Simulation summary

PBE gives MgZn5P4 in P-42m a volume per atom of 19.1 Å3/atom.
PBEsol predicts that Rb3Ge3Br2ClI6 in Cm (-1.5% biaxial strain in the (001) plane) has a volume per atom of 36.4 Å3/atom.
PBEsol+U gives rhombohedral Cu₂ReMoO₆ in R3̄ a DOS within ~0.2 eV of EF of 0.537 states/eV per atom.
rigid-ion Morse (force field) gives rutile tin(IV) oxide (-2% uniaxial strain along [001]) an E(ε) − E(0) of 5.448 meV atom⁻¹ and a σ_uniaxial (tensile > 0) of -7.326 GPa.